Computed values

According to HSE06 + spin-orbit coupling, holes in Al5O6(BO3) (Cmc21) (remark: The holes are so heavy that they may hop rather than move in bands, which the calculation assumes) has a thermopower at 900 K for a doping level of 1e+18 cm⁻³ of 825 μV/K, a thermopower at 900 K for a doping level of 1e+19 cm⁻³ of 627 μV/K, a thermopower at 900 K for a doping level of 1e+20 cm⁻³ of 428 μV/K and a thermopower at 900 K for a doping level of 1e+21 cm⁻³ of 228 μV/K.
At the r²SCAN+U and HSE06 level, NiCr3(PO4)4 (#6) shows a high-frequency dielectric constant of 4.02, an ionic contribution to the dielectric constant of 3.93, a refraction index of 2.00, a refractive index anisotropy (Δn) of 0.242, a reflectivity below the band gap of 0.112 and an electronic polarizability of 30.9 Å³ per formula unit.
According to r2SCAN meta-GGA, half-Heusler TaIrGe has a max. longitudinal piezo coefficient e of 0.01 C m⁻², a longitudinal d_max of 0.0 pC/N, a largest piezoelectric shear constant d of 0.1 pC/N, an unsigned hydrostatic piezo coefficient dh of 0.0 pC/N, a maximum longitudinal g coefficient of 0.2 mV m/N and a maximum thickness-mode electromechanical coupling coefficient k_t² of 0.0 %.
At the r²SCAN and PBEsol+U level, TlV5S8 (#8) (remark: signs depend on the cell's orientation) shows an e11 coefficient of 0.16 C m⁻², an e12 coefficient of 0.12 C m⁻², an e13 coefficient of -0.12 C m⁻², an e15 coefficient of -0.03 C m⁻², an e24 coefficient of -0.17 C m⁻² and an e26 coefficient of 0.19 C m⁻².
According to r2SCAN meta-GGA, SrCrO4 (#88) (at 300 K) has a percentage ratio of third-order to harmonic forces under classical thermal sampling of 14, a percent 4-phonon contribution to τ⁻¹ of heat-carrying phonons of 13 and an off-diagonal contribution to lattice thermal conductivity in percent of 12.
At the r²SCAN + spin-orbit coupling level, negative charge carriers (e⁻) in SrBi2Ta2O9 (#41) shows a thermopower at 900 K for a doping level of 1e+18 cm⁻³ of -627 μV/K, a thermopower at 900 K for a doping level of 1e+19 cm⁻³ of -430 μV/K, a thermopower at 900 K for a doping level of 1e+20 cm⁻³ of -241 μV/K and a thermopower at 900 K for a doping level of 1e+21 cm⁻³ of -93 μV/K.
According to r2SCAN meta-GGA, Fe15Ir (#221) has a root-mean-square displacement of Fe along one axis at 298 K of 0.070 Å and a root-mean-square displacement of Ir along one axis at 298 K of 0.060 Å.
At the r2SCAN meta-GGA level, Sc6MoO12 (#148) shows a vibrational free energy F_vib at T = 50 K of 69 meV per atom, a vibrational free energy F_vib at T = 100 K of 68 meV per atom, a vibrational free energy F_vib at T = 200 K of 61 meV per atom, a vibrational free energy F_vib at T = 298 K of 47 meV per atom, a vibrational free energy F_vib at T = 600 K of -31 meV per atom and a vibrational free energy F_vib at T = 1000 K of -191 meV per atom.
At the r²SCAN + spin-orbit coupling level, free holes in AuCdSb (#216) (remark: The undoped crystal's own electrons and holes change the coefficient by 10 μV/K or more up to 10²¹ per cm³ at 300 K, up to 10²¹ at 600 K and up to 10²¹ at 900 K, and the second set's often at heavier doping and lower temperature too. Those values hang on the overlap, and on giving electrons and holes the same relaxation time. r2SCAN can close a real gap. HSE06 gives these bands no gap) shows a maximum power factor per unit relaxation time (PF/τ) at room temperature of 0.27 ×10¹⁰ W/(m K² s), a maximum power factor per unit relaxation time (PF/τ) at 600 K of 0.86 ×10¹⁰ W/(m K² s) and a maximum power factor per unit relaxation time (PF/τ) at 900 K of 1.3 ×10¹⁰ W/(m K² s).
According to r2SCAN meta-GGA, BiZrSi2O8 (#119) (remark: has imaginary modes; without LO-TO splitting) has a highest phonon wavenumber at q = 0 (without LO–TO splitting) of 995 cm^-1.
At the r²SCAN + spin-orbit coupling level, CuInSnS4 (Imma) (remark: The undoped crystal's own electrons and holes change the coefficient by 10 μV/K or more up to 10¹⁸ per cm³ at 600 K and up to 10¹⁹ at 900 K, and the second set's often at heavier doping and lower temperature too. Those values, of which some even have their sign reversed, hang on the gap, and on giving electrons and holes the same relaxation time. r2SCAN usually makes a gap too narrow. HSE06 gives these bands a gap of 1.32 eV) shows an intrinsic carrier concentration at 600 K of 2.2e+17 cm^-3 and an intrinsic carrier concentration at 900 K of 4.4e+18 cm^-3.
At the r²SCAN + spin-orbit coupling level, electrons in Hf3SiO8 (P-43m) shows a thermopower at 900 K for a doping level of 1e+18 cm⁻³ of -795 μV/K, a thermopower at 900 K for a doping level of 1e+19 cm⁻³ of -596 μV/K, a thermopower at 900 K for a doping level of 1e+20 cm⁻³ of -399 μV/K and a thermopower at 900 K for a doping level of 1e+21 cm⁻³ of -206 μV/K.
At the r²SCAN+rVV10 level, Y2Se2S (#71) (at 600 K) shows a median group velocity of heat-carrying phonons along the direction of highest thermal conductivity of 2.0 km s⁻¹ and a median lifetime of heat-carrying phonons along the direction of highest thermal conductivity of 7.4 ps.
According to HSE06 hybrid DFT, negative charge carriers (e⁻) in A-type Dy2O3 has a thermopower at 900 K for a doping level of 1e+18 cm⁻³ of -714 μV/K, a thermopower at 900 K for a doping level of 1e+19 cm⁻³ of -517 μV/K, a thermopower at 900 K for a doping level of 1e+20 cm⁻³ of -325 μV/K and a thermopower at 900 K for a doping level of 1e+21 cm⁻³ of -173 μV/K.
According to r2SCAN meta-GGA, half-Heusler NbCoGe has a root-mean-square displacement of Nb along one axis at 0 K of 0.031 Å, a root-mean-square displacement of Co along one axis at 0 K of 0.036 Å and a root-mean-square displacement of Ge along one axis at 0 K of 0.036 Å.
At the r²SCAN+rVV10 level, Na3Tl3CaI8 (R-3m) (remark: without LO-TO splitting) shows a highest phonon wavenumber at q = 0 (without LO–TO splitting) of 176 cm^-1.